Calculated properties

crystal  symmetry  system  method  net spin moment of the cell [μB]  largest spin moment on one atom [μB]
Ba₂CN₂BrI  Cm  V_Br[0], 28-atom supercell  DFT-PBEsol  1  0.029
tetragonal barium tungsten oxide  -  Ru_W, x_Ru = 25%  TASK  2  1.149
Ba3MnGe2O8  P-3m1  neutral O vacancy (2-fold site), 28-atom cell  LDA+U  10  4.519
titanium trisulphide  P2₁/m  Cr_Ti, site fraction 1/8  v2-sregTM  2.006  2.172